HfTa2Mn3, (110)-oriented film, about 9 Å thick, with Fe for the outermost Mn
functional: GGA-PBEsol
mean nearest-neighbor separation: 2.523 angstrom
z_max − z_min of the atomic positions: 6.757 angstrom
nearest-neighbor distance between a substituted site and the rest of the film: 2.449 angstrom

3R beta-CuCNS (No. 160), Fe incorporated on the Cu sublattice (FeCu), 1 in 8
functional: HSE
calculated largest Eg near the Fermi energy: 2.494 eV
calculated HOMO-LUMO gap: 2.494 eV
total magnetic moment per cell: 3 μ_B
maximum atom-resolved spin moment: 2.586 μ_B
measured: CuCNS (β, R3m): optical gap 3.6 eV (p-type, absorption edge at 345 nm, diffuse reflectance)

KGaPo2 (I4/mcm), (101) surface, 11.0 Å film
functional: TM
VBM depth below vacuum: 4.47 eV

monoclinic BaCuBiTe3 (No. 11), (010) face, 4.4 Å film
functional: WC
remark: doubtful: it includes the strain energy of another functional's geometry
surface energy γ: 0.41 J m⁻²

tetragonal Ti2Ni (No. 139), (001) face, 14.4 Å film
functional: PBEsol+SOC
magnetic moment per atom: 0.38 μB per atom

monoclinic Ba6PtS5 (No. 12)
functional: GGA-PBEsol
calculated largest Eg near the Fermi energy: 2.469 eV
calculated HOMO-LUMO gap: 2.469 eV

cubic ordered Mg0.25Cd0.75Se (No. 215), Bi incorporated on the Se sublattice (BiSe), 1 in 16
functional: r²SCAN
substitution energy: 3.25 eV

trigonal NiAuAgIn2 (No. 156), neutral B at an interstitial site (B_i), 30-atom cell, from the pure elements
functional: HSE
remark: doubtful: it includes the strain energy of another functional's geometry
E_form: 0.56 eV

orthorhombic LaGaSe2 (No. 26), (010) face, 11.6 Å film
functional: GGA-PBEsol
VBM depth below vacuum: 3.20 eV

monoclinic zinc molybdate (No. 15), ultrathin sheet, 1 layer
functional: vdW-DF2
EA: 5.07 eV

trigonal Y3Bi2S (No. 164), (11-20) face, 8.4 Å film
functional: vdW-DF2
remark: doubtful: it includes the strain energy of another functional's geometry
surface energy γ: 0.76 J m⁻²

hexagonal Sr2Au3Al6 (No. 189)
functional: GGA-PBEsol
c33: 95.33 GPa
c44: 34.81 GPa
VRH Poisson's ratio: 0.333
longitudinal acoustic velocity (polycrystalline average): 4.082 km s⁻¹
transverse acoustic velocity vT in polycrystalline form: 2.043 km s⁻¹
elastic Debye temperature θD: 247.4 K